DFT results

Q: What does vdW-DF-C09 give for H_i^0 in PtSSe (P-3m1, no. 164) (vs. pure elements, 24 atoms/cell) (remark: doubtful: it includes the strain energy of another functional's geometry)?
A: The formation energy is 0.67 eV.

Task: estimate the WC result for V_Ga^0 in α2-Ti3Ga (Ti-rich limit, 24-atom supercell) (remark: doubtful: it includes the strain energy of another functional's geometry).
Answer: formation energy 2.78 eV

Task: estimate the DFT (r2SCAN) result for V_Hf^0 (site 1 of 3) in TiHf3C3N (R3m, no. 160) (vs. pure elements, 32 atoms/cell) (remark: doubtful: it includes the strain energy of another functional's geometry).
Answer: formation energy 8.90 eV

Task: estimate the SevenNet-0 (machine-learned potential) result for v_V^0 in VPt3 (Pm-3m, no. 221) (Pt-rich limit, 32-atom supercell).
Answer: formation energy 0.27 eV

Task: estimate the DFT (r2SCAN) result for V_Sb^0 (site 1 of 3) in BiSb7 (R3m, no. 160) (Sb-rich limit, 32-atom supercell) (remark: doubtful).
Answer: formation energy 1.77 eV

Task: estimate the DFT-PBEsol result for a neutral Ni-on-Co antisite in Co2PtNi (Pmmm) (32-atom cell, from the pure elements).
Answer: formation energy -0.02 eV

Task: estimate the DFT (r2SCAN) result for V_O^0 (4-fold site) in ferroelectric orthorhombic zirconia (Zr-rich limit, 24-atom supercell).
Answer: formation energy 0.71 eV

Task: estimate the PET-MAD-S 1.6 (machine-learned potential) result for V_Ga^0 in Cu2GaBSe4 (I-4, no. 82) (vs. pure elements, 32 atoms/cell).
Answer: formation energy 2.32 eV